First-principles data

Task: estimate the r2SCAN on r2SCAN+rVV10 geometries result for one He atom in a-GeSe (lowest-energy interstitial site of one cell, centre 2.89 Å from the nearest pristine host atom, shortest contact with the host He···Se 2.93 Å) (remark: not checked against measurements; a learned potential made the glass).
Answer: solution energy (from the free gas, negative if bound) 0.12 eV

Task: estimate the PBEsol on rescaled r2SCAN geometries result for C trapped at a vacancy in Os [P63/mmc] (C next to 5 Os, including the vacancy's formation, C taken from diamond) (remark: not checked against measurements).
Answer: solution energy (without zero-point energy) 4.80 eV

Q: What does PBEsol on r2SCAN geometries give for Cd on Ti's site in TiSi2 [Cmcm] (remark: not checked against measurements)?
A: The solution energy (against bulk Cd and bulk Ti) is 5.23 eV.